Simulation summary

| Crystal | Symmetry | Theory | Remark | net magnetization [μ_B/atom] |
|---|---|---|---|---|
| BaNi7Co6O18 | P-1, no. 2 | r2SCAN+U | - | 0.00 |
| Li2Y6N7 | R-3m, no. 166 | r²SCAN | the magnetic order is undecided | 0.05 |